Computed values

compound  space group  case  functional  formation energy per atom [eV/atom]
PtSnS₂  Cmcm  -  r²SCAN+rVV10  -0.38
FrFe₂Cl₇  P2/c  -  r²SCAN+U  -1.30
Ti5Te6  C2/c  -  r²SCAN+rVV10  -0.83
La₂FeRhO₆  P2₁/c  -  r²SCAN+U  -2.67
Ba4Mn2Hf2O11  P42/mmc  -  r2SCAN  -3.09
ZrSnGe  P21/m  -  r2SCAN  -0.48
Mg₃TiSe₅  P2₁/m  -  r²SCAN+rVV10  -1.39
CsMnIrH₆  P4/nmm  -  r2SCAN  -0.27
BaBiSnF₇  P2₁  -  r2SCAN  -3.04
Gd₂MgO₄  P-3m1  -  r2SCAN  -3.45
Fe₃Ni₁₇Ge₄  P-62m  -  r2SCAN  -0.12
HfTi₂N₄  Cmcm  -  r2SCAN  -1.74
K₂Cu₄NiCoS₅  I-4m2  -  r2SCAN  -0.61
RhNbF₈  P222₁  -  r²SCAN+rVV10  -2.74
BiNbO₄  C2/c  -  r²SCAN+rVV10  -2.34
Mg₃IrO₅  Pmmm  -  r2SCAN  -2.05
V₂PdAu₂  C2/m  no spin  r2SCAN  -0.04
Li5N  C2/m  -  r2SCAN  -0.23
Mg₃TaO₅  I-4m2  -  r2SCAN  -2.76
TbSn₃Bi₅  Pm  no spin  r²SCAN+rVV10  -0.13
AlGe₃MoN₅  P1  -  r2SCAN  -0.52
Nb₂FeCo  Cm  -  r2SCAN  -0.05
HfSi₂N₄  C2/c  -  r2SCAN  -1.39
TaSi  Cmcm  -  r2SCAN  -0.42